Compound, Symmetry, System, Theory, Remark, Result
α-quartz SiO₂, No. 154, "sulfur at the oxygen position complexed with a native oxygen interstitial, charge +1, spin 1/2, about C1 symmetry, nucleus: Si with 3 O at 1.57 to 1.59 Å and 1 S at 2.17 Å, 2.17 Å from the atom with the most spin", DD-PBE0 on HSE06 geometries, -, net spin on the atom (in its Voronoi cell) 0.003 electrons
w-AlN, -, "nickel at the aluminum position, charge +1, spin 1, about C3v symmetry, nucleus: Ni with 4 N at 1.89 to 1.93 Å, part of the defect and with the most spin", PBEsol on HSE06 geometries, may be spin-contaminated, net spin on the atom (in its Voronoi cell) 1.145 electrons
beta-Ga₂O₃, -, "hafnium at the gallium position complexed with indium at the gallium position, charge +1, on the Ga site with 6 O at 1.94 to 2.07 Å, atom: Hf with 6 O at 2.01 to 2.15 Å, part of the defect", r2SCAN ΔSCF, "such values missed their lab check, which had only other elements; the frozen core may make Hf's shifts 10 to 20% too large", core-level Hf 4f binding-energy shift (relative to Hf on Ga's site at charge +1) 0.00 eV; initial-state part of the Hf 4f shift (relative to Hf on Ga's site at charge +1) 0.00 eV; final-state (screening) part of the Hf 4f shift (relative to Hf on Ga's site at charge +1) 0.00 eV
rutile GeO₂, -, tungsten at the germanium position, HSE06, a further charge may be stable, highest stable charge 2 e; lowest stable charge 0.00 e
θ-Al2O3, C2/m, "Mg on Al's site, charge 0, spin 1/2, on the Al site with 6 O at a mean 1.93 Å, about C1 symmetry, nucleus: Al with 4 O at 1.73 to 1.83 Å, 1.83 Å from the atom with the most spin", DD-PBE0 on HSE06 geometries, "HSE06, which gave the structure, may spread the hole too far", quadrupole coupling eQVzz/h of ²⁷Al 10.7 MHz; net spin on the atom (in its Voronoi cell) -0.003 electrons
monoclinic ZrO₂, No. 14, "arsenic at the oxygen position, oxygen site having 3 zirconium neighbours, mean distance 2.09 Å, excess of spin-up over spin-down worth 1 μB at charge +6 and 0 μB at charge +5, charge +5 relaxed to a metastable form", r2SCAN, "it has rearranged away from the named sites; one charge is never the lowest (negative U); an unsure charge correction; the host also self-traps holes; such barriers missed their lab check, and real ones can be far lower", classical capture barrier from the configuration-coordinate curves (hole capture at charge +5) 0.15 eV
bilayer of WSiGeN4 (N-Si-N-W-N-Ge-N from the bottom) on WSi2N4 in AbBcBbA CaAbAaC stacking, -, "stacking written from the bottom layer up, anion sites capitalized, lattice mismatch fully accommodated by strain", HSE06 on r2SCAN+rVV10 geometries, not checked against measurements, valence band maximum relative to the vacuum above (at Γ) -5.985 eV; share of the valence band maximum on layer 1 from the bottom 4 %; share of the valence band maximum on layer 2 from the bottom 96 %; conduction band minimum relative to the vacuum above (at K) -3.659 eV; share of the conduction band minimum on layer 1 from the bottom 100 %; share of the conduction band minimum on layer 2 from the bottom 0.00 %
Si₂Cl₆ on the Si-terminated (111) surface of CoSi₂ precovered with 5.4 Co/nm², -, cell cross-section 1.12 nm^2, r2SCAN+rVV10//rev-vdW-DF2, the same calculation in rev-vdW-DF2 missed its lab check on clean surfaces; may include the slab's own magnetism, adsorption energy (negative if bound) -1.10 eV
Si-I, -, "gold at a substitutional site complexed with an interstitial carbon atom, net magnetization 0 μB (q = -1), 1 μB (q = -2)", HSE06, "the same atoms are lower as another defect; the spin is unsure; may be a broken-symmetry spin state; from an extrapolated curve; such barriers missed their lab check, and real ones can be far lower", classical capture barrier from the configuration-coordinate curves (hole capture at charge -2) 2.30 eV
bare bixbyite Y2O3(111), -, "surface Y atom (bonded to 5 O, and to O of the adsorbate; 1.0 Å below the adsorbate-free surface's top heavy atom) beside intact adsorbed MoO2Cl2, coverage 0.52 per nm²", HSE06 ΔSCF on r2SCAN+rVV10 geometries, "its lab check passed, but had no case like this; partly dissociated, with a bond stretched by over 18%; its calibration, in a metal, may not carry over; at best metastable, as a reacted form is lower; less sure for a transition metal in a compound", "core-level Y 3d5/2 binding energy (from the vacuum level of the adsorbate-free surface, calibrated to one measured line) 161.38 eV"
reaction AlH(CH3)2* → Al(CH3)2* + H* on Al-terminated γ-TiAl(110) precovered with 8.8 Cl per nm², -, cell cross-section 1.37 nm^2, RPBE//rev-vdW-DF2, "the layer has a lower arrangement that the search missed; the surface itself rearranges; counts from the reactant's rearranged layer; the top may be too high, as its layer is in a higher form than the reactant's; the search may have missed a lower arrangement of the layer; may include a further rebuilding of the surface; the layer is metastable; any barrier to entering the layer is left out", energy of the transition state relative to the gas-phase reactant -0.09 eV
reaction Hf(CH3NCH2)(N(CH3)2)2(Cp)* → Hf(N(CH3)2)2(Cp)* + CH3NCH2* on Si-terminated HfSi(210) (axes b < c < a), -, -, r2SCAN+rVV10//rev-vdW-DF2, this method puts whole depositions too far uphill, reaction energy (each species adsorbed separately) -0.93 eV